DFT results

Calculations on P21/c LaTaO4(100) on P42/mnm SnO2(100) with r2SCAN+rVV10 with HSE06 band edges yield a valence offset (film less substrate) of -0.551 eV and a conduction offset (film less substrate) of 1.60 eV.
With r2SCAN+rVV10 with HSE06 band edges, we obtain for Pnnm CaBr2(010) on Fm-3m K2S(111) a valence offset (film less substrate) of -3.85 eV and a conduction offset (film less substrate) of -1.32 eV.
With r2SCAN+rVV10 with HSE06 band edges, we obtain for P-3m1 La2O3(01-11) on P42/mnm TiO2(100) a valence offset (film less substrate) of 0.750 eV and a conduction offset (film less substrate) of 2.65 eV.
With r2SCAN+rVV10 with HSE06 band edges, we obtain for P2/c YTaO4(010) on Pnnm InS(100) a valence offset (film less substrate) of -3.04 eV and a conduction offset (film less substrate) of 0.703 eV.
With r2SCAN+rVV10 with HSE06 band edges, we obtain for I-4 ZnIn2Te4(100) on Pbam PbZrO3(001) a valence offset (film less substrate) of 0.203 eV and a conduction offset (film less substrate) of -1.88 eV.
With r2SCAN+rVV10 with HSE06 band edges, we obtain for I4/mmm Sr2TiO4(001) on Cmcm BaZnOS(010) a valence offset (film less substrate) of 0.789 eV and a conduction offset (film less substrate) of 0.946 eV.
Calculations on F-43m CdS(110) on Pbcn Rh2S3(100) with r2SCAN+rVV10 with HSE06 band edges yield a valence offset (film less substrate) of -0.804 eV and a conduction offset (film less substrate) of 0.161 eV.
With r2SCAN+rVV10 with HSE06 band edges, we obtain for P4_2/mnm MgF2(110) on I4/mmm Bi2O2Se(101) a valence offset (film less substrate) of -5.77 eV and a conduction offset (film less substrate) of 2.91 eV.